Computed values

OH-terminated amorphous SiO2 (4.1 OH nm⁻²), reaction APTES → SiC9H23NO3(H)* (in which the surface's O-H bond parts, with what it took from the surface in brackets; APTES = (3-aminopropyl)triethoxysilane), 1.45 nm² supercell, gas pressure 10 Pa by transition-state theory on rev-vdW-DF2//r²SCAN+rVV10 (remark: this method missed its lab check on sticking probabilities; no saddle was found; one patch of a glass that a learned potential made; the product can fall back, so it assumes a further step that takes 1 s; the slab has a lower form) => common logarithm of the net per-site reaction rate in s⁻¹ at 150 °C, competition from other reactions ignored 3.8, common logarithm of the net per-site reaction rate in s⁻¹ at 250 °C, competition from other reactions ignored -0.1, common logarithm of the net per-site reaction rate in s⁻¹ at 350 °C, competition from other reactions ignored -3.0, common logarithm of the net per-site reaction rate in s⁻¹ at 450 °C, competition from other reactions ignored -5.0
OH-terminated amorphous HfO2 (6.7 OH nm⁻²), reaction Hf(NEtMe)4 → HfC12H32N4(H)* (in which the surface's O-H bond parts, with what it took from the surface in brackets; Hf(NEtMe)4 = tetrakis(ethylmethylamido)hafnium) at a full inhibitor layer of trimethoxy(propyl)silane (bound by Si(nPr)(OMe)3 + H* → SiC5H13O2* + CH4O; 2.5 per nm²), less one molecule per cell,, 1.19 nm² supercell, gas pressure 10 Pa by transition-state theory on rev-vdW-DF2//r²SCAN+rVV10 (remark: not checked against measurements; crowded by its periodic images; one patch of a glass that a learned potential made; the product can fall back, so it assumes a further step that takes 1 s; with estimated vibrations) => common logarithm of the net per-site reaction rate in s⁻¹ at 150 °C, competition from other reactions ignored -14.2, common logarithm of the net per-site reaction rate in s⁻¹ at 250 °C, competition from other reactions ignored -15.4, common logarithm of the net per-site reaction rate in s⁻¹ at 350 °C, competition from other reactions ignored -16.2